According to r²SCAN+rVV10, an adatom on W(110) (1.77 nm² surface cell) has a work function of 4.59 eV.